Computed values

DFT-PBEsol run on PtGaAlIn6O8 (No. 216) finished: double refraction (ne − no) = 0.000
DFT-PBEsol run on Be7MgC4 (No. 215) finished: double refraction (ne − no) = 0.000
DFT-PBEsol run on ZnTe (F-43m) finished: double refraction (ne − no) = 0.000
DFT-PBEsol run on Hf3TiNi4Si4 (P-43m) finished: double refraction (ne − no) = 0.000